Within r2SCAN+rVV10, MnVSe3 [P2_1/m] is found to have a largest spin moment on one atom of 3.796 μB.

AuS [C2/m] was studied in rev-vdW-DF2, where its formation energy equals -0.12 eV per atom.

Ag2Sb2MnSe6 [C2/m] was studied in PBEsol, where its net magnetic moment equals 0.31 μB per atom.

Within HSE06, Ta6CP5 [Amm2] (remark: doubtful: it includes the strain energy of another functional's geometry) is found to have a formation energy of -0.39 eV per atom.

Mg3CuO4 [Cmmm] was studied in MACE-MPA-0 (machine-learned potential), where its lowest optical phonon at the zone centre (negative if imaginary) equals 117.2 cm⁻¹.

ordered Sr0.25Ca0.75Ag [P3m1] (using the SrCa3Cu4 cell parameters) was studied in HISS, where its density of states within about 0.2 eV of the Fermi level equals 0.516 states/eV per atom.

La2Cu4P3 [I-4m2] was studied in r²SCAN, where its density of states within about 0.2 eV of the Fermi level equals 0.485 states/eV per atom.

Within SevenNet-l3i5 (machine-learned potential), IrInF6 [R-3m] (remark: without LO-TO splitting) is found to have a highest zone-center phonon frequency of 504 cm⁻¹.

Within r²SCAN, MgCdRh8Zn4Sn2 [I4/mmm] (using the MgCdRh8Zn4Ge2 cell parameters) is found to have a density of states within about 0.4 eV of the Fermi level of 0.305 states/eV per atom, a shear modulus (Hill average) of 93.64 GPa, a Young's modulus (Hill average) of 247.3 GPa, an elastic constant C11 of 324.1 GPa, an elastic constant C12 of 187.8 GPa and an elastic constant C13 of 185.4 GPa.

Within optB88-vdW, NbZrW2C4 [P2/m] (using the HfZrW2C4 cell parameters) is found to have a calculated band gap of 0.00 eV.

Within WC, KNaZnCdSbAs [P3m1] is found to have a calculated band gap of 0.00 eV.

Within r²SCAN, wurtzite MgS [P63mc] (started as wurtzite) is found to have a shear modulus (Hill average) of 21.16 GPa, a Young's modulus (Hill average) of 56.89 GPa, an elastic constant C11 of 92.11 GPa, an elastic constant C12 of 50.92 GPa and an elastic constant C13 of 43.45 GPa.

Ba2C2Cl [C2/c] was studied in SevenNet-0 (machine-learned potential), where its formation energy equals -0.99 eV per atom.

SrAlGeH [P3m1] (+2% biaxial strain in the (10-10) plane) was studied in GW (G0W0 from LDA), where its calculated smallest direct gap equals 1.450 eV.

Within PBEsol, Fe2Pt3Ni2 [R3m] is found to have a calculated band gap of 0.00 eV.

Pt2Pb5 [R-3m] was studied in r²SCAN, where its density of states within about 0.2 eV of the Fermi level equals 0.484 states/eV per atom, its shear modulus (Hill average) equals 15.46 GPa, its Young's modulus (Hill average) equals 43.07 GPa, its elastic constant C11 equals 90.57 GPa, its elastic constant C12 equals 57.03 GPa and its elastic constant C13 equals 59.52 GPa.